cotunnite-type lead bromide (space group Pnma) (at 6 GPa) was studied in PBEsol, where its elastic Debye temperature equals 165.5 K. Within HISS, VCr3Se5S (space group P1) is found to have a magnetic moment of 1.10 μB/atom. MoCo (space group P4/mmm) (+1% biaxial strain parallel to (001)) was studied in r2SCAN, where its lowest optical phonon at the zone centre (negative if imaginary) equals 174.8 cm⁻¹. Ca2SnTe3 (space group Immm) (-1% uniaxial deformation along [010]) was studied in PBEsol (remark: without LO-TO splitting), where its highest zone-center phonon equals 181 cm-1.